DFT results

At the HSE06-D3(BJ)//r2SCAN+rVV10 level, the reaction O-H* + AlH3(NMe3) → O-AlH2(NMe3)* + H2 (first ligand exchange) on α-cristobalite SiO2(101) with a single-silanol surface concentration of 4.9 × 10¹⁴ cm⁻² (lateral cell size 1.63 nm²) (remark: r2SCAN+rVV10 missed its lab check on barriers) shows an activation energy from the adsorbed state of 0.43 eV, an E(TS) − E(separated reactants) of -0.40 eV and a reverse barrier height measured from the adsorbed product state of 1.65 eV.